First-principles data

r²SCAN gives one B atom captured by the Ti monovacancy in tetragonal titanium trialuminide (TiAl3) [I4/mmm] (B adjacent to 5 Al and 3 Ti, with off-site displacement of host Al) (remark: not checked against measurements; a site further from the vacancy may bind it more) a binding energy E_b between the vacancy and the B interstitial (zero-point vibrations omitted, positive if binding is favourable) of 0.09 eV and an E_bind(B_i–vacancy) incl. ZPE (attraction positive) of 0.12 eV. r²SCAN gives one B atom captured by the C monovacancy in cubic tantalum carbide (TaC) [Fm-3m] (nearest neighbors of B: 6 Ta) (remark: not checked against measurements) a binding energy E_b between the vacancy and the B interstitial (zero-point vibrations omitted, positive if binding is favourable) of 4.57 eV and an E_bind(B_i–vacancy) incl. ZPE (attraction positive) of 4.57 eV.